crystal  case  functional  remark  result
rearranged form of amorphous Al2O3 with F, then modified (O replaced by 2 F: 5.4 per nm²)  recoil ejection of AlF from the surface, outward-normal kick to the whole AlF group incl. shared ligands, 1 Al-O, 3 Al-F and 1 F-Al bonds to the surface, Al 2.14 Å below the highest atom, 1.11 nm² cell, 0 K  r2SCAN molecular dynamics  not checked against measurements; may be off, as the trajectory didn't conserve energy well; it passes close to another atom; a weaker kick sends it skimming sideways, and might free it in the end; a learned potential made the glass; the threshold for a recoil of one of its atoms alone could be quite different  Eth for ejection of Al as AlF3 13.1 eV
initially adsorbate-free W(110) slab with Cl added at an areal density of 4.7 nm⁻²  recoil ejection of W from the surface, W pushed directly away from the surface along its normal, 10 W-W and 2 W-Cl bonds holding it, 1.83 Å beneath the uppermost atom, 0.85 nm² cell at 0 K  r2SCAN molecular dynamics  this method missed its lab check on differences between elements' cohesive energies; the free atom's calculated spin isn't the real one's; it probably has to squeeze past another atom  critical recoil energy 13.0 eV; ratio of the recoil energy threshold to the removal energy with atoms held fixed 1.39
initially adsorbate-free Al(111) slab with Br added at an areal density of 4.8 nm⁻²  recoil ejection of AlBr2 from the surface, collective outward-normal kick to AlBr2, 1 Al-Al and 1 Al-Br surface bonds, Al 0.98 Å below the highest atom, 0.83 nm² cell, 0 K  r2SCAN molecular dynamics  this method missed its lab check on differences between elements' cohesive energies; the threshold for a recoil of one of its atoms alone could be quite different  Eth for ejection of Al as AlBr3 4.64 eV
bare (110) surface of rutile TiO2  recoil ejection of O from the surface, O recoil perpendicular to and away from the surface, site 1.11 Å below the outermost atom, 3 O–Ti surface bonds, cell area 1.15 nm², 0 K  r2SCAN molecular dynamics  not checked against measurements  critical recoil energy 10.6 eV; ratio of the recoil energy threshold to the removal energy with atoms held fixed 1.18